Simulation summary

formula; symmetry; theory; result
tetragonal Ba3Sc2O5S; P4/mmm, No. 123; r2SCAN meta-GGA; "hydrostatic pressure coefficient of the energy gap 64.4 meV/GPa; computed change in band gap per unit volumetric strain -5.45 eV; computed hydrostatic deformation potential of the lowest direct gap (dE/d ln V) -3.80 eV; hydrostatic bulk modulus 84.6 GPa"
triclinic CuMgMn4O8; P1, No. 1; r2SCAN+U; "hydrostatic pressure coefficient of the energy gap 0.1 meV/GPa; computed change in band gap per unit volumetric strain -0.01 eV; computed hydrostatic deformation potential of the lowest direct gap (dE/d ln V) 0.75 eV; volume scaling exponent of the magnetic moment 0.28; hydrostatic bulk modulus 156 GPa"